DFT results

Calculations on a 2D sheet of WTiS2Te2 with DFT (LDA) (remark: doubtful) yield an E_vac − E_F of 5.01 eV.
With DFT-PBEsol, we obtain for a sheet of MoVS4 (+0.8% uniaxial strain in its plane, at right angles to a shortest lattice vector) an E_vac − E_F of 5.98 eV.